Calculated properties

Compound  Symmetry  Case  Theory  Remark  Result
MoWPt2Pd2  Pmm2  1 + 1 superlattice  rSCAN  -  average DOS within approximately ±0.4 eV of the Fermi level 0.568 states/eV per atom
Pd2AgSn  Fm-3m  -  PBEsol+DMFT  -  largest screened d-shell local moment in the paramagnetic phase 0.017 μ_B; largest equal-time local magnetic moment of any d shell 0.653 μ_B; quasiparticle mass renormalization 1.015
scheelite-type BaMoO4  I41/a  -  GGA-PBEsol  doubtful  electron band mass 2.23 m_e
inverse Heusler Fe2CoSi  -  -  PBEsol+DMFT  -  largest screened d-shell local moment in the paramagnetic phase 2.432 μ_B; largest equal-time local magnetic moment of any d shell 2.668 μ_B
LaCmCl6  P-6  -  PBE0-1/3  -  largest local spin magnetic moment μ_spin 6.765 μ_B
PbSnSe2  -  free-standing 2D crystal, 2L, θ = 180°, Pb aligned over a subsurface Se atom  r2SCAN+rVV10  -  lattice parameter a 4.054 Å; mean NN distance 2.799 Å; z_max − z_min of the atomic positions 13.61 Å; centre-to-centre interlayer spacing 8.169 Å
Po3Bi2  -  free-standing 2D crystal, 180°-twisted bilayer, Po-on-Po stacking  HSE06+D3  -  CBM depth below vacuum 4.40 eV
SrCaIr2O6  Amm2  1 + 1 superlattice  HSEsol  -  mean atomic volume 11.4 A^3/atom
LaAuIn3  I4mm  -  r²SCAN  -  lattice parameter a 4.585 Å; c 12.12 Å; theoretical density 8.869 g/cm^3; mean NN distance 2.861 Å; average bond length from Au to its 5 closest atoms 2.748 Å
tetragonal Mo2IrCo  P4/mmm  -  LDA  -  computed energy band gap 0.00 eV
tetragonal Mg2Cd2CoCu3  P4/mmm  superlattice with a 2 + 2 repeat  LDA  doubtful  elastic tensor component C44 80.69 GPa; MAE per atom (> 0 for easy axis) 0.005 meV atom⁻¹; MAE per unit volume (positive for easy-axis anisotropy) 0.062 MJ/m³; orbital contribution to the magnetic moment of the most magnetic element 0.083 μ_B; νH 0.353; longitudinal wave velocity of the polycrystalline aggregate 4.477 km s⁻¹
orthorhombic HfRhPdAg  Pmmm  -  GGA-PBEsol  -  mean atomic volume 15.7 A^3/atom